First-principles data

Crystal, Space group, Theory, Result
NiCrO4·H2O, "C2/c, no. 15", r²SCAN+U, magnetic moment 0.00 μB/atom
C40 VSi2, "P6422, no. 181", "Meep, on r²SCAN+rVV10", WGP ER (λ = 365 nm) 36.0 dB; WGP transmission T (λ = 365 nm) 61 %